First-principles data

Calculations on the (010) surface of MnFe3PtNi3 (space group Imm2) (9.0 Å film) with HSE yield a work function φ of 4.23 eV. With GGA-PBEsol, we obtain for a (0001)-oriented film of RhIr3 (~11 Å thick, outermost Ir replaced by Zn) a work function φ of 4.81 eV.